Calculated properties

Compound, Space group, System, Functional, Remark, Result
CuSnAsS4, Imma, -, HSE06 with spin–orbit coupling, -, S_undoped(600 K) with DOS scattering -515 μV/K; S_undoped(900 K) with DOS scattering -351 μV/K
BaAl4O7, Pmn21, -, r2SCAN meta-GGA, -, ferroelectric switching barrier (upper bound) 73.7 meV per atom; polar double-well depth (upper bound) 34.7 meV per atom; upper limit on the intrinsic ferroelectric switching field Esw 36.2 MV/cm; energy of the nonpolar reference structure relative to the polar phase 34.7 meV per atom
pyrite-type SiAs2, Pa-3, conduction electrons, HSE06 with spin–orbit coupling, -, Seebeck coefficient at 900 K and a carrier concentration of 1e+18 cm⁻³ 12 μV/K; Seebeck coefficient at 900 K and a carrier concentration of 1e+19 cm⁻³ 12 μV/K; Seebeck coefficient at 900 K and a carrier concentration of 1e+20 cm⁻³ 12 μV/K; Seebeck coefficient at 900 K and a carrier concentration of 1e+21 cm⁻³ -2 μV/K
triclinic TaBi3O7, P-1, holes, r2SCAN with spin–orbit coupling, -, Seebeck coefficient at room temperature and a carrier concentration of 1e+18 cm⁻³ 566 μV/K; Seebeck coefficient at room temperature and a carrier concentration of 1e+19 cm⁻³ 372 μV/K; Seebeck coefficient at room temperature and a carrier concentration of 1e+20 cm⁻³ 205 μV/K; Seebeck coefficient at room temperature and a carrier concentration of 1e+21 cm⁻³ 75 μV/K
B2S2O9, C2, at 300 K, r2SCAN+rVV10, -, "lattice thermal conductivity κL of an individual 100 nm crystallite along the a axis 12 W/(m·K); single-grain lattice thermal conductivity κl (b axis, 100 nm grain) 13 W/(m·K); lattice contribution to the thermal conductivity along c within one grain of size 100 nm 2.3 W/(m·K)"
monoclinic In3AsSe3, Cm, at 300 K, r2SCAN+rVV10, -, "lattice thermal conductivity κL of an individual 100 nm crystallite along the a axis 1.3 W/(m·K); single-grain lattice thermal conductivity κl (b axis, 100 nm grain) 2.8 W/(m·K); lattice contribution to the thermal conductivity along c within one grain of size 100 nm 1.2 W/(m·K)"
B2 PbS, -, -, r2SCAN with spin–orbit coupling, "The undoped crystal's own electrons and holes change the coefficient by 10 μV/K or more up to 10²¹ per cm³ at 300 K, up to 10²¹ at 600 K and up to 10²¹ at 900 K, and the second set's often at heavier doping and lower temperature too. Those values hang on the overlap, and on giving electrons and holes the same relaxation time. r2SCAN can close a real gap. HSE06 gives these bands no gap", intrinsic electrical conductivity divided by the relaxation time at room temperature 130 ×10¹⁸ per Ω m s; intrinsic electrical conductivity divided by the relaxation time at 600 K 140 ×10¹⁸ per Ω m s; intrinsic electrical conductivity divided by the relaxation time at 900 K 140 ×10¹⁸ per Ω m s
monoclinic ZrSrSiO5, C2/c, -, r2SCAN meta-GGA, -, mean atomic volume 13.5 Å³/atom